First-principles data

Within r²SCAN+rVV10, the reaction N2H4 → NHNH2* + H* (dissociative adsorption) on uncovered RuO₂(110) surface (surface supercell of 1.18 nm²) (remark: r2SCAN+rVV10's magnetism here may be an artefact) is found to have a q_Bader of the reacting Ru atom at the TS of 1.79 e, a q_Bader of the reacting O atom at the TS of -1.02 e, a q_Bader of the reacting N atom at the TS of -0.76 e and a q_Bader of the reacting H atom at the TS of 0.57 e.